Calculations on scheelite-type PbWO4 (I41/a) (-0.5% uniaxial strain along [001]) with DFT (PBEsol) yield a me* of 0.96 m₀. With DFT (PBEsol), we obtain for tetragonal Ca₃PClBr₂ (P4/mmm, no. 123) a me* of 0.39 m₀. Calculations on triclinic C₂Cl₁₆Si₆ (P-1, no. 2) (under 3 GPa) with HSE06+D3 yield a me* of 1.04 m₀. Calculations on monoclinic KIn₂GaI₄ (potassium indium gallium iodide) (P2/m, no. 10) with GAM (remark: doubtful) yield a me* of 0.36 m₀. Calculations on cubic MgMo₅Te₈ (magnesium molybdenum telluride) (F-43m, no. 216) with r2SCAN+SOC (remark: doubtful: the gap is so narrow that the bands may be inverted) yield a me* of 0.95 m₀. Calculations on monoclinic ordered Mg₀.₅Hg₀.₅S (P2₁/m, no. 11) with r2SCAN+rVV10 yield a me* of 0.23 m₀. With r2SCAN meta-GGA, we obtain for rhombohedral Li₃CuBr₆ (lithium copper bromide) (R3, no. 146) (remark: doubtful: the gap is so narrow that the bands may be inverted) a me* of 1.20 m₀. Calculations on trigonal Ba₂PbTe₃ (barium lead telluride) (P-3m1, no. 164) (ε_biax = +2% in the (0001) plane, all other strains zero) with TPSS yield a me* of 0.27 m₀. With r2SCAN+D3(BJ), we obtain for CdI2-type HfS₂ a me* of 0.61 m₀. Calculations on monoclinic Mg₄HfGeO₈ (C2/m, no. 12) with r2SCAN meta-GGA yield a me* of 0.39 m₀. With r2SCAN meta-GGA, we obtain for trigonal InAl₅As₃Sb₃ (P3m1, no. 156) a me* of 0.12 m₀. With AM05, we obtain for cubic ScPb₂TaO₆ (under 6 GPa) a me* of 0.26 m₀. Calculations on monoclinic AsFCl₂ (Cm, no. 8) with optB88-vdW yield a me* of 0.97 m₀. Calculations on monoclinic C₈H₆S₂ (P2₁/c, no. 14) (+1.5% [001] uniaxial strain) with HLE17 yield a me* of 3.86 m₀. Calculations on Ge7S2SeTe4 (R3m) with r2SCAN meta-GGA (remark: doubtful: the gap is so narrow that the bands may be inverted) yield a me* of 0.26 m₀. With MS2, we obtain for tetragonal ordered TiGe₀.₅Si₀.₅O₄ (I-4, no. 82) (at the lattice parameters of Zr₂GeSiO₈) a me* of 2.09 m₀. With r2SCAN meta-GGA, we obtain for orthorhombic InAl₂As₃ (indium aluminum arsenide) (Imm2, no. 44) (-1% [001] uniaxial strain) (remark: doubtful) a me* of 0.10 m₀. With MS2, we obtain for SrCaHf2O6 (P4/mmm) (on the lattice of SrPbHf2O6) a me* of 0.49 m₀. With vdW-DF-cx, we obtain for monoclinic PdSBr (C2/m, no. 12) (remark: doubtful) a me* of 0.60 m₀. Calculations on monoclinic ordered Y₃Sc₀.₅Al₀.₅N₄ (P2/m, no. 10) with r2SCAN meta-GGA (remark: doubtful) yield a me* of 0.25 m₀. With r2SCAN meta-GGA, we obtain for rhombohedral ordered Al₀.₅Ga₁.₅O₃ (R3, no. 146) (ε_biax = +3% in the (0001) plane, all other strains zero) a me* of 0.26 m₀. With mBEEF, we obtain for tetragonal ScZrTaO₆ (scandium zirconium tantalum oxide) (P4₂nm, no. 102) a me* of 1.63 m₀. With GAM, we obtain for N2O (Pnma) (at 4 GPa) a me* of 1.79 m₀. With DFT (PBEsol), we obtain for Rb2TaNbO6 (Imm2) (on the lattice of K2TaNbO6) a me* of 0.41 m₀. With DFT-LDA, we obtain for GeClBr (C2/m) (at 4 GPa) a me* of 0.39 m₀. Calculations on monoclinic UCd₂O₅ (uranium cadmium oxide) (C2/c, no. 15) (ε_biax = +3% in the (001) plane, all other strains zero) with HISS+SOC (remark: doubtful) yield a me* of 9.16 m₀. With r2SCAN+D3(BJ), we obtain for triclinic C₂₂H₂₄S₂ (P-1, no. 2) (under 2 GPa) a me* of 4.34 m₀. With r2SCAN+D3(BJ), we obtain for C18H12N2O2 (C2) a me* of 3.65 m₀. Calculations on rhombohedral Pb₃Nb₂O₈ (lead niobium oxide) (R-3m, no. 166) with DFT (PBEsol) yield a me* of 1.43 m₀. Calculations on Ga7P2As3Sb2 (Cm) with r2SCAN+rVV10 yield a me* of 0.06 m₀. Calculations on C10H14O4Pt (P-1) with DFT-LDA (remark: doubtful) yield a me* of 2.47 m₀. Calculations on rhombohedral RbIBr₂ (R-3m, no. 166) with MS1 yield a me* of 0.93 m₀.